Simulation summary

crystal; space group; case; method; remark; result
rutile TiO2 supercell (16 formula units) with 2 Y and 1 Mo substituting for Ti atoms; -; lowest arrangement found, stress-free, space group P1, the ideal rutile cell's axes a ≤ b; DFT (LDA); "the same calculation in PBEsol on the r2SCAN+rVV10 structure missed its lab check; the rutile cell is partly reconstructed; the rutile cell can't hold a distortion that may lower it"; "optical permittivity along a 6.90; optical permittivity along b 6.85; optical permittivity along c 7.79"
(V_O + H) near the interface of Al0.25Ga0.75N(0001) with overlying Al2O3; -; 0.8 Å into the amorphous Al2O3 from interface 1, the Ga face, (0001), of Al0.25Ga0.75N against Al2O3; DFT-r2SCAN; "one site in one model; a metastable level in HSE06; the passivant doesn't stay bonded at the defect; a nearby site is lower; a lower state of another sort isn't counted; the same calculation in HSE06 missed its lab check"; transition level above valence band of Al0.25Ga0.75N (+3/+2) 1.40 eV
hafnon (HfSiO4); -; defect pair of antisite silicon on the hafnium sublattice and antisite silicon on the hafnium sublattice, charge 0, atom: Si with 5 O at 1.69 to 1.88 Å, part of the defect; DFT-r2SCAN; -; "Bader charge of Si (ground state) 3.22 e; change in the Bader charge of Si (from the perfect crystal) 0.03 e"
amorphous 10:1:1 indium-gallium-zinc oxide; -; "In atom (bonded to 6 O; 3.63 Å from the defect) at interstitial H (charge -1; as a hydroxyl; nearest metals Ga at 2.7 Å, Zn at 2.7 Å, In at 2.8 Å, In at 3.0 Å and In at 3.2 Å)"; LAK on r2SCAN geometries; "such values missed their lab check, which had only other elements; a learned potential made the glass; it may ionize in a larger cell; metals trap two of the electrons, and in HSE06 such forms are almost never as stable as charge +1; includes a lasting rearrangement of the glass; the sign means little, as η is near 1"; quadrupole coupling C_Q of ¹¹⁵In 133 MHz
a-GaZnO (Ga:Zn = 1:5); -; "O atom (bonded to 1 Ga and 3 Zn; 3.20 Å from the defect) at an O vacancy (charge +2; the missing O was bonded to 4 Zn; nearest metals Zn at 2.1 Å, Zn at 2.4 Å, Zn at 2.5 Å, Zn at 2.5 Å and Zn at 3.0 Å)"; DFT-r2SCAN; "not checked against measurements; a learned potential made the glass; without the cell's charged background, about 0.2 eV higher per unit of positive charge; with the core hole its sign may differ"; "initial-state O 1s binding-energy shift (relative to its element's mean in the defect-free film) 0.45 eV; initial-state O 1s binding-energy shift (relative to the same atom without the defect) 0.04 eV"
the reaction Si3H8* → SiH3SiH2* + SiH3* on Co/Si-terminated CoSi(100) precovered with 13.7 Si per nm²; -; 1.17 nm² cell; harmonic transition-state theory on RPBE//rev-vdW-DF2; -; "log10 of the backward rate constant in s⁻¹ (300 °C, per site at unit coverages) -11.9; log10 of the reaction probability per collision from the gas (300 °C) -18.0"
adsorbed H2O → adsorbed OH + adsorbed H on Ru(0001) bearing 1.9 adsorbed chd per nm²; -; 1.59 nm² cell, chd: 1,3-cyclohexadiene; optB88-vdW//rev-vdW-DF2; "the same calculation in rev-vdW-DF2 missed its lab check on clean surfaces' barriers; the clean surface's cell may differ in width"; energy of the transition state less that on the clean surface, both relative to the gas -0.11 eV
aqueous oxidation of the Si-P bond of SiH2(OH)-PH2 (a cluster model of phosphorus-doped silicon) by H2O2 with F⁻; -; 3 further explicit waters, etchant at 1 mol/L, its parts already together, multistep oxidation; B3LYP-D4/C-PCM; this method missed its lab check; Gibbs energy rise at 25 °C (between the two points that set ωB97M-V's barrier) 70.3 kJ/mol
uncovered (110) face of tungsten; -; "band of the W-O stretch of O bonded to Mo and W (mixed with the Mo-O stretch of O bonded to Mo and W; one mode per cell) at the reacting site after the step MoO2Cl2 → MoO2Cl* + Cl*, 1.1 nm² cell"; rev-vdW-DF2; the product may have lower forms; mean length of the stretching bonds 1.961 Å
reaction Cu(hfac)2(g) + 11 H2O2(g) → Cu(s) + 10 CO2(g) + 6 H2O(g) + 12 HF(g); -; hfac: hexafluoroacetylacetonate; RPBE//rev-vdW-DF2; this method missed its lab check, putting depositions too far uphill; "electronic reaction energy -41.87 eV; reaction free energy with each gas at 1 bar (200 °C) -53.35 eV; reaction free energy with each gas at 1 bar (300 °C) -55.58 eV; reaction free energy with each gas at 1 bar (400 °C) -57.80 eV"
HF2⁻-induced splitting of the Si–N bond of the water-solvated silicon nitride cluster SiF3-N(SiH3)2; -; 2 further explicit waters, etchant at 1 mol/L, associative path; B3LYP-D4/C-PCM; "this method missed its lab check; ωB97M-V's Si-N barriers are far below those from measured etch rates"; Gibbs energy rise at 25 °C (between the two points that set ωB97M-V's barrier) 49.1 kJ/mol
m-ZrO2; -; iridium substituting for zirconium, net spin 1 μB at charge 0 and 0 μB at charge -1; DFT-HSE06; "the host also self-traps holes; such barriers missed their lab check, and real ones can be far lower"; Marcus capture barrier (hole capture at charge -1) 0.97 eV
one Ta atom on free-standing monolayer 1H-MoS2 with one S vacancy in the upper face, at 2% biaxial tension; -; -; r2SCAN+rVV10; this method missed its lab check; "binding energy (at its deepest site, against the free atom, positive if bound) 6.52 eV; energy relative to the free atom (at the transition state for passing through) -3.74 eV; energy relative to bulk Ta (at its deepest site) 1.79 eV; energy relative to bulk Ta (at the transition state for passing through) 4.56 eV; energy relative to an adatom on the pristine sheet (at its deepest site) -3.06 eV; energy relative to an adatom on the pristine sheet (at the transition state for passing through) -0.29 eV"
a single Co adatom on Al(111) under 1.5% of biaxial compression; -; -; r2SCAN+rVV10; "not checked against measurements; the adatom is metastable, as it's lower once it enters or rearranges the surface; functionals disagree on its spin"; hopping diffusion barrier in the easiest direction 0.128 eV
reaction of AlCl3 with CH3SH to form Al(CH3S)Cl2 and HCl in the gas phase; -; -; ωB97M-V//ωB97X-D3(BJ); -; "reaction enthalpy at 298 K 46.8 kJ/mol; Gibbs energy of reaction at 100 °C and 1 bar 49.4 kJ/mol; Gibbs energy of reaction at 200 °C and 1 bar 50.6 kJ/mol; Gibbs energy of reaction at 300 °C and 1 bar 51.9 kJ/mol; Gibbs energy of reaction at 400 °C and 1 bar 53.2 kJ/mol"
C1 Si1; P6_3mc, hexagonal; Si knock-on, 4H polytype, on one of the polytype's inequivalent sites, bonded to 4 C, 192-atom cell at 0 K, kicked about 3° off [11-20], 37° from pointing at a bonded neighbour, on a line that passes 0.2 Å from the Si atom 3.1 Å ahead, one trajectory after a recoil of 56.3 eV; DFT-r2SCAN; not checked against measurements; energy stored in the relaxed damage 11.78 eV